Task: estimate the scalar-relativistic PBE0 result for a free pair of neutral krypton and osmium atoms (pair energy minus the sum of the isolated-atom energies, lowest state found) (remark: not checked against measurements; lacks spin-orbit coupling, which matters here).
Answer: pair interaction energy at an interatomic distance of 1.1 Å 142.8 eV, pair interaction energy at an interatomic distance of 1.2 Å 91.56 eV, pair interaction energy at an interatomic distance of 1.3 Å 59.37 eV, pair interaction energy at an interatomic distance of 1.4 Å 38.82 eV, pair interaction energy at an interatomic distance of 1.5 Å 25.54 eV and pair interaction energy at an interatomic distance of 1.6 Å 16.93 eV

Q: What does scalar-relativistic r2SCAN give for a free pair of neutral carbon and platinum atoms (pair energy minus the sum of the isolated-atom energies, lowest state found) (remark: not checked against measurements; lacks spin-orbit coupling, which matters here)?
A: The pair interaction energy at an interatomic distance of 0.8 Å is 126.2 eV, the pair interaction energy at an interatomic distance of 0.9 Å is 69.69 eV, the pair interaction energy at an interatomic distance of 1 Å is 37.21 eV, the pair interaction energy at an interatomic distance of 1.1 Å is 18.11 eV, the pair interaction energy at an interatomic distance of 1.2 Å is 6.740 eV and the pair interaction energy at an interatomic distance of 1.3 Å is 0.024 eV.

Q: What does scalar-relativistic PBE0 give for a free pair of neutral technetium and lutetium atoms (pair energy minus the sum of the isolated-atom energies, lowest state found) (remark: not checked against measurements)?
A: The pair interaction energy at an interatomic distance of 1.4 Å is 24.91 eV, the pair interaction energy at an interatomic distance of 1.5 Å is 13.72 eV, the pair interaction energy at an interatomic distance of 1.6 Å is 7.088 eV, the pair interaction energy at an interatomic distance of 1.8 Å is 0.620 eV and the pair interaction energy at an interatomic distance of 2 Å is -1.792 eV.

Task: estimate the scalar-relativistic MP2 result for a free pair of neutral neon and rhenium atoms (pair energy minus the sum of the isolated-atom energies, lowest state found) (remark: not checked against measurements; lacks spin-orbit coupling, which matters here).
Answer: pair interaction energy at an interatomic distance of 2.6 Å 0.332 eV, pair interaction energy at an interatomic distance of 2.8 Å 0.183 eV, pair interaction energy at an interatomic distance of 3 Å 0.096 eV and pair interaction energy at an interatomic distance of 3.25 Å 0.038 eV

Q: What does scalar-relativistic LDA give for a free pair of neutral potassium and copper atoms (pair energy minus the sum of the isolated-atom energies, lowest state found) (remark: not checked against measurements)?
A: The pair interaction energy at an interatomic distance of 0.5 Å is 1042.0 eV, the pair interaction energy at an interatomic distance of 0.6 Å is 551.8 eV, the pair interaction energy at an interatomic distance of 0.7 Å is 303.1 eV, the pair interaction energy at an interatomic distance of 0.8 Å is 177.5 eV, the pair interaction energy at an interatomic distance of 0.9 Å is 109.5 eV and the pair interaction energy at an interatomic distance of 1 Å is 69.29 eV.

Task: estimate the scalar-relativistic CCSD(T) result for a free pair of neutral strontium and tin atoms (pair energy minus the sum of the isolated-atom energies, lowest state found) (remark: not checked against measurements).
Answer: pair interaction energy at an interatomic distance of 2.6 Å -0.043 eV and pair interaction energy at an interatomic distance of 2.8 Å -0.740 eV

Q: What does scalar-relativistic CCSD(T) give for a free pair of neutral nitrogen and titanium atoms (pair energy minus the sum of the isolated-atom energies, lowest state found) (remark: not checked against measurements)?
A: The pair interaction energy at an interatomic distance of 0.1 Å is 11204.0 eV, the pair interaction energy at an interatomic distance of 0.125 Å is 7851.8 eV, the pair interaction energy at an interatomic distance of 0.15 Å is 5771.4 eV, the pair interaction energy at an interatomic distance of 0.2 Å is 3369.9 eV, the pair interaction energy at an interatomic distance of 0.25 Å is 2102.2 eV and the pair interaction energy at an interatomic distance of 0.3 Å is 1387.7 eV.

Task: estimate the scalar-relativistic MP2 result for a free pair of neutral zirconium and osmium atoms (pair energy minus the sum of the isolated-atom energies, lowest state found) (remark: not checked against measurements; lacks spin-orbit coupling, which matters here).
Answer: pair interaction energy at an interatomic distance of 1.1 Å 131.3 eV and pair interaction energy at an interatomic distance of 1.2 Å 76.53 eV

Task: estimate the scalar-relativistic ωB97M-V result for a free pair of neutral lithium and rhenium atoms (pair energy minus the sum of the isolated-atom energies, lowest state found) (remark: not checked against measurements).
Answer: pair interaction energy at an interatomic distance of 0.125 Å 9389.3 eV, pair interaction energy at an interatomic distance of 0.15 Å 6687.9 eV, pair interaction energy at an interatomic distance of 0.2 Å 3692.4 eV, pair interaction energy at an interatomic distance of 0.25 Å 2241.5 eV, pair interaction energy at an interatomic distance of 0.3 Å 1464.5 eV and pair interaction energy at an interatomic distance of 0.35 Å 1002.2 eV

Q: What does scalar-relativistic Hartree-Fock give for a free pair of neutral argon and gallium atoms (pair energy minus the sum of the isolated-atom energies, lowest state found) (remark: not checked against measurements)?
A: The pair interaction energy at an interatomic distance of 3 Å is 0.196 eV and the pair interaction energy at an interatomic distance of 3.25 Å is 0.097 eV.

Q: What does scalar-relativistic PBE0 give for a free pair of neutral sodium and mercury atoms (pair energy minus the sum of the isolated-atom energies, lowest state found) (remark: not checked against measurements)?
A: The pair interaction energy at an interatomic distance of 0.25 Å is 8391.7 eV, the pair interaction energy at an interatomic distance of 0.3 Å is 5383.7 eV, the pair interaction energy at an interatomic distance of 0.35 Å is 3630.6 eV, the pair interaction energy at an interatomic distance of 0.4 Å is 2544.4 eV, the pair interaction energy at an interatomic distance of 0.45 Å is 1826.7 eV and the pair interaction energy at an interatomic distance of 0.5 Å is 1332.5 eV.

Task: estimate the scalar-relativistic r2SCAN result for a free pair of neutral magnesium and indium atoms (pair energy minus the sum of the isolated-atom energies, lowest state found) (remark: not checked against measurements).
Answer: pair interaction energy at an interatomic distance of 1.1 Å 66.22 eV, pair interaction energy at an interatomic distance of 1.2 Å 43.50 eV, pair interaction energy at an interatomic distance of 1.3 Å 29.34 eV, pair interaction energy at an interatomic distance of 1.4 Å 20.26 eV, pair interaction energy at an interatomic distance of 1.5 Å 14.25 eV and pair interaction energy at an interatomic distance of 1.6 Å 10.13 eV

Q: What does scalar-relativistic MP2 give for a free pair of neutral neon and ruthenium atoms (pair energy minus the sum of the isolated-atom energies, lowest state found) (remark: not checked against measurements)?
A: The pair interaction energy at an interatomic distance of 2 Å is 1.281 eV, the pair interaction energy at an interatomic distance of 2.2 Å is 0.658 eV, the pair interaction energy at an interatomic distance of 2.4 Å is 0.356 eV, the pair interaction energy at an interatomic distance of 2.6 Å is 0.196 eV, the pair interaction energy at an interatomic distance of 2.8 Å is 0.107 eV and the pair interaction energy at an interatomic distance of 3 Å is 0.056 eV.

Task: estimate the scalar-relativistic PBE0 result for a free pair of neutral argon and platinum atoms (pair energy minus the sum of the isolated-atom energies, lowest state found) (remark: not checked against measurements; lacks spin-orbit coupling, which matters here).
Answer: pair interaction energy at an interatomic distance of 1 Å 141.7 eV, pair interaction energy at an interatomic distance of 1.1 Å 89.48 eV, pair interaction energy at an interatomic distance of 1.2 Å 57.11 eV, pair interaction energy at an interatomic distance of 1.3 Å 36.41 eV, pair interaction energy at an interatomic distance of 1.4 Å 22.96 eV and pair interaction energy at an interatomic distance of 1.5 Å 14.21 eV

Q: What does scalar-relativistic PBE0 give for a free pair of neutral antimony and tellurium atoms (pair energy minus the sum of the isolated-atom energies, lowest state found) (remark: not checked against measurements)?
A: The pair interaction energy at an interatomic distance of 0.35 Å is 9636.3 eV, the pair interaction energy at an interatomic distance of 0.4 Å is 6749.9 eV, the pair interaction energy at an interatomic distance of 0.45 Å is 4895.5 eV, the pair interaction energy at an interatomic distance of 0.5 Å is 3626.8 eV, the pair interaction energy at an interatomic distance of 0.6 Å is 2050.6 eV and the pair interaction energy at an interatomic distance of 0.7 Å is 1207.4 eV.

Q: What does scalar-relativistic Hartree-Fock give for an isolated pair of neutral Zr and Ru atoms (lowest electronic state found, relative to the separate atoms) (remark: not checked against measurements)?
A: The pair interaction energy at an interatomic distance of 0.7 Å is 865.1 eV, the pair interaction energy at an interatomic distance of 0.8 Å is 520.7 eV, the pair interaction energy at an interatomic distance of 0.9 Å is 308.5 eV, the pair interaction energy at an interatomic distance of 1 Å is 183.1 eV, the pair interaction energy at an interatomic distance of 1.1 Å is 109.6 eV and the pair interaction energy at an interatomic distance of 1.2 Å is 65.34 eV.

Q: What does scalar-relativistic LDA give for a free pair of neutral vanadium and hafnium atoms (pair energy minus the sum of the isolated-atom energies, lowest state found) (remark: not checked against measurements)?
A: The pair interaction energy at an interatomic distance of 0.7 Å is 622.8 eV, the pair interaction energy at an interatomic distance of 0.8 Å is 353.0 eV and the pair interaction energy at an interatomic distance of 0.9 Å is 203.0 eV.

Task: estimate the scalar-relativistic LDA result for a free pair of neutral carbon and rubidium atoms (pair energy minus the sum of the isolated-atom energies, lowest state found) (remark: not checked against measurements).
Answer: pair interaction energy at an interatomic distance of 0.125 Å 10418.6 eV, pair interaction energy at an interatomic distance of 0.15 Å 7508.7 eV, pair interaction energy at an interatomic distance of 0.2 Å 4335.0 eV, pair interaction energy at an interatomic distance of 0.25 Å 2794.1 eV, pair interaction energy at an interatomic distance of 0.3 Å 1906.3 eV and pair interaction energy at an interatomic distance of 0.35 Å 1316.6 eV

Q: What does scalar-relativistic LDA give for a free pair of neutral nickel and mercury atoms (pair energy minus the sum of the isolated-atom energies, lowest state found) (remark: not checked against measurements)?
A: The pair interaction energy at an interatomic distance of 0.8 Å is 460.3 eV, the pair interaction energy at an interatomic distance of 0.9 Å is 280.3 eV, the pair interaction energy at an interatomic distance of 1 Å is 175.4 eV, the pair interaction energy at an interatomic distance of 1.1 Å is 111.5 eV, the pair interaction energy at an interatomic distance of 1.2 Å is 70.86 eV and the pair interaction energy at an interatomic distance of 1.3 Å is 44.69 eV.

Task: estimate the scalar-relativistic PBE0 result for a free pair of neutral tantalum and tungsten atoms (pair energy minus the sum of the isolated-atom energies, lowest state found) (remark: not checked against measurements).
Answer: pair interaction energy at an interatomic distance of 1 Å 258.2 eV

Task: estimate the scalar-relativistic ωB97M-V result for an isolated pair of neutral Al and In atoms (lowest electronic state found, relative to the separate atoms) (remark: not checked against measurements).
Answer: pair interaction energy at an interatomic distance of 1.1 Å 68.78 eV, pair interaction energy at an interatomic distance of 1.2 Å 45.28 eV, pair interaction energy at an interatomic distance of 1.3 Å 30.47 eV, pair interaction energy at an interatomic distance of 1.4 Å 20.77 eV, pair interaction energy at an interatomic distance of 1.5 Å 14.19 eV and pair interaction energy at an interatomic distance of 1.6 Å 9.597 eV

Task: estimate the scalar-relativistic CCSD(T) result for a free pair of neutral oxygen and chlorine atoms (pair energy minus the sum of the isolated-atom energies, lowest state found) (remark: not checked against measurements).
Answer: pair interaction energy at an interatomic distance of 0.35 Å 908.0 eV, pair interaction energy at an interatomic distance of 0.4 Å 651.7 eV, pair interaction energy at an interatomic distance of 0.45 Å 485.4 eV, pair interaction energy at an interatomic distance of 0.5 Å 372.8 eV, pair interaction energy at an interatomic distance of 0.6 Å 225.2 eV and pair interaction energy at an interatomic distance of 0.7 Å 126.6 eV

Task: estimate the scalar-relativistic Hartree-Fock result for a free pair of neutral fluorine and iron atoms (pair energy minus the sum of the isolated-atom energies, lowest state found) (remark: not checked against measurements).
Answer: pair interaction energy at an interatomic distance of 0.9 Å 54.21 eV, pair interaction energy at an interatomic distance of 1 Å 33.46 eV, pair interaction energy at an interatomic distance of 1.1 Å 19.47 eV, pair interaction energy at an interatomic distance of 1.2 Å 10.50 eV, pair interaction energy at an interatomic distance of 1.3 Å 4.591 eV and pair interaction energy at an interatomic distance of 1.4 Å 0.692 eV

Task: estimate the scalar-relativistic MP2 result for an isolated pair of neutral Sc and Sr atoms (lowest electronic state found, relative to the separate atoms) (remark: not checked against measurements; less sure, as one determinant describes the pair poorly).
Answer: pair interaction energy at an interatomic distance of 2 Å 4.634 eV, pair interaction energy at an interatomic distance of 2.2 Å 3.211 eV, pair interaction energy at an interatomic distance of 2.4 Å 2.554 eV and pair interaction energy at an interatomic distance of 2.8 Å 0.898 eV